First-principles data

| Crystal | Space group | Functional | Remark | Result |
|---|---|---|---|---|
| orthorhombic Rb₂SnO₂S | Cmcm, no. 63 | HSE | - | theoretical minimum direct band gap 3.47 eV |
| orthorhombic Sm₃InS₆ | Cmc2₁, no. 36 | HSE | 4f levels left out | theoretical minimum direct band gap 3.07 eV; theoretical energy gap including spin-orbit interaction 2.99 eV |
| monoclinic zinc tungstate | - | HSE | - | theoretical minimum direct band gap 4.43 eV; theoretical energy gap including spin-orbit interaction 4.39 eV |
| orthorhombic KLaSi(CN₂)₄ | P2₁2₁2, no. 18 | HSE | - | theoretical minimum direct band gap 5.35 eV |